{"formula": "RuCuBi₂O₆", "sg": "R3", "xc": "r²SCAN", "remark": "not the ground state; doubtful: this method may have relaxed the cell to another structure than the given one", "C44 [GPa]": 30.43, "highest spin moment of any atom [μ_B]": 1.424}